DFT results

r²SCAN run on rhombohedral RbSrBi (space group R3̄m) finished: mass density = 4.37 g/cm^3, E_coh = 2.45 eV per atom